Calculated properties

SiHMe3 adsorbed on bare Cu(111), intact molecule, surface coverage 1.14 nm^-2; vdW-DF2 (remark: the same calculation in r2SCAN+rVV10 missed its lab check); energy of adsorption, negative when adsorption is favorable: -0.40 eV
pristine (0001) facet of Ru, ordered monolayer of the amine C12H27N (R-NH2 → RNH2*, R = dodecyl), grafting density 4.54 molecules/nm², 2 per simulation cell; r²SCAN+rVV10 on rev-vdW-DF2 geometries (remark: this kind of calculation missed its lab check; such changes were mostly too negative); ΔΦ: -2.91 eV
gas-phase DEA reaction PFCl₂ + e⁻ → PCl₂ + F⁻; ωB97M-V//ωB97X-D3(BJ) (remark: not checked against measurements); thermochemical reaction threshold ΔE(0 K): 1.72 eV
C in place of one Mo atom 2.5 Å below the Mo(111) surface, C relaxes off the site; BEEF-vdW on rescaled rev-vdW-DF2 geometries (remark: the same calculation in rev-vdW-DF2 missed its lab check on pure metals; metastable, as a structure with a displaced host atom lies over 1 eV lower); E_sub (C from CH₄(g) − 2 H₂(g), Mo to Mo(s)): 3.63 eV; ΔE_seg (this site minus the equivalent site at 5.2 Å depth): -0.37 eV
gas-phase dissociative ionization e⁻ + GaMe2(SMe) → GaMe(SMe) + CH3⁺ + 2 e⁻; B2GP-PLYP-D3(BJ)//ωB97X-D3(BJ) (remark: not checked against measurements); thermochemical reaction threshold ΔE(0 K): 12.89 eV
amorphous In-Ga-Zn oxide (In:Ga:Zn = 1:3:6), In atom (neighbours O at 2.06, 2.12, 2.14, 2.14 and 2.19 Å; nearest metal Zn at 3.13 Å; 2.67 Å from the defect) at an O vacancy (charge +2; the missing O was bonded to 2 In, 1 Ga and 1 Zn; nearest metals In at 2.0 Å, Zn at 2.2 Å, Ga at 2.3 Å, In at 2.7 Å and Zn at 3.3 Å); HSE06 ΔSCF on r²SCAN geometries (remark: not checked against measurements; a learned potential made the glass; includes a lasting rearrangement of the glass; without the cell's charged background, about 0.2 eV higher per unit of positive charge); In 3d chemical shift in binding energy, referenced to the average of all In sites in the defect-free film: 0.14 eV
SiF₄/W(110); r²SCAN+rVV10//rev-vdW-DF2 (remark: the same calculation in rev-vdW-DF2 missed its lab check on binding energies); harmonic free energy of adsorption at 10 Pa and 200 °C: 0.75 eV; harmonic free energy of adsorption at 10 Pa and 300 °C: 0.95 eV; harmonic free energy of adsorption at 10 Pa and 400 °C: 1.16 eV
the aqueous conversion of [In(C2H3O2)(H2O)5]²⁺ (octahedral, singlet, ligand bound by 1 carboxyl O) to [In(C2H3O2)(H2O)4]²⁺ (octahedral, singlet, ligand bound by 2 carboxyl O), balanced by liquid water; ligand, in any protonation state: acetate; r²SCAN-D4/SMD//B3LYP-D4 with no outer waters (remark: not checked against measurements); standard Gibbs energy change at 25 °C: 12.8 kJ/mol
clean Si(001)-(2×1), reaction SiH4(g) → SiH3* + H* (dissociative adsorption) at the two atoms of one dimer (bare Ge and bare Ge), surface cell area 2.36 nm²; HSE06-D3(BJ)//r²SCAN+rVV10 (remark: not checked against measurements); pre-reaction adsorption energy, negative when bound: -0.53 eV; reaction energy relative to the separated reactants: -1.71 eV
TaC [Fm-3m], neutral C vacancy, removed C referred to the pure element; r²SCAN+rVV10 on rescaled r²SCAN geometries (remark: not checked against measurements); formation enthalpy: 0.6 eV
O-O dimer formed by self-trapped holes (peroxide, defect charge +2) in an amorphous oxide with cation ratio In:Ga:Zn = 1:1:2, within a few Å of an O site at the valence band maximum, originally coordinated to one Ga (1.82 Å) and three Zn (1.90, 2.03, 2.22 Å); HSE06 (relaxed in HSE06) (remark: a learned potential made the glass; not checked against measurements, and a related check on crystals missed; one site in one model; includes a lasting rearrangement of the glass); defect correlation energy U_eff: -0.17 eV
neutral Si–O bond hydrolysis in Si(OH)₃–OSiH₃ (SiO₂ cluster model) in water, associative pathway in pure water, 2 extra explicit H2O; ωB97M-V/SMD//B3LYP-D4 (remark: this method missed its lab check); activation free energy at 25 °C (largest rise from the reactants or any earlier minimum): 95.1 kJ/mol; log10 of the reaction rate per bond in 1/s from the Eyring equation for pure water at 25 °C: -3.9
rutile stannic oxide, Fe interstitial, charge state +3, 5 unpaired electrons, free-carrier scattering neglected, defect concentration 1 × 10²⁰ cm⁻³; r²SCAN + T-matrix and Boltzmann transport (remark: this method missed its lab check on dopants that give free carriers; the defect's scattering is probably a little low; leaves out scattering by the defect's spin or reorientation); average rate of phonon scattering by defects at 1.5 THz from bond-stiffness changes alone: 5.5 ns⁻¹; average rate of phonon scattering by defects at 2 THz from bond-stiffness changes alone: 24 ns⁻¹; average rate of phonon scattering by defects at 3 THz from bond-stiffness changes alone: 130 ns⁻¹; average rate of phonon scattering by defects at 4 THz from bond-stiffness changes alone: 140 ns⁻¹; average rate of phonon scattering by defects at 6 THz from bond-stiffness changes alone: 150 ns⁻¹; average rate of phonon scattering by defects at 8 THz from bond-stiffness changes alone: 170 ns⁻¹
brookite TiO₂(010) (Pbca, free-standing slab, 7 cation layers), hkl relative to a 9.2 Å × 5.4 Å × 5.1 Å cell, unpassivated; one-shot HSE06 on r²SCAN+rVV10 orbitals and geometries (remark: not checked against measurements; one-shot gaps come out too wide in this compound; the k-mesh can miss a band edge); average electron affinity (EA) of the top and bottom surfaces: 3.71 eV; calculated electronic band gap (counting any surface states): 4.5 eV
O vacancy in the near-interface region of crystalline monoclinic HfO₂(001) on amorphous SiO₂, in monoclinic HfO₂, 5.9 Å from interface 2, at a 3-Hf coordinated site; HSE06 (remark: one site in one model; this method missed its lab check); Fermi contact coupling of 177Hf at the atom carrying the most spin, charge state -1: 56.3 MHz
hafnia [P2₁/c], baddeleyite structure, a < b < c, β = 100°, (101)[010] shear, all other stress components relaxed; r2SCAN; small-strain shear modulus: 106 GPa